tetragonal SnTiSr3O7 in I4mm, no. 107
functional: HSE
electron effective mass: 0.66 mₑ

monoclinic Tl4C2Te5Se in C2, no. 5
functional: GLLB-SC
remark: doubtful
electron effective mass: 0.74 mₑ

orthorhombic TaGeW2Si2 in Amm2, no. 38
functional: GGA-PBEsol
DOS within ~0.2 eV of E_F: 0.577 states/eV per atom

cubic Ni6Sc2B in Fm-3m, no. 225
functional: r²SCAN
average volume per atom: 12 Å3/atom

tetragonal TaFeSr2O6 in P4/mmm, no. 123
functional: vdW-DF-cx
DOS within ~0.2 eV of E_F: 0.270 states/eV per atom
degree of spin polarisation around E_F: -43.62 %
largest local spin magnetic moment μ_spin: 3.150 Bohr magnetons

monoclinic NiCo2Fe3 in C2/m, no. 12, at a pressure of 9 GPa
functional: GGA-PBEsol
DOS within ~0.2 eV of E_F: 1.388 states/eV per atom
degree of spin polarisation around E_F: 14.89 %
largest local spin magnetic moment μ_spin: 2.247 Bohr magnetons

trigonal Ga3BN2P2 in P3m1, no. 156, at a pressure of 12 GPa
functional: r²SCAN
ΔV/V: -8.175 %

wurtzite-derived Mg2PN3
functional: GGA-PBEsol
electron effective mass: 0.39 mₑ